Calculations on an interstitial argon atom (Ar_i) in rutile MgF2 with DD-RSH-CAM (remark: this charge state isn't settled) yield a distance between Ar and its nearest neighbor F in the 0 charge state of 2.37 Å.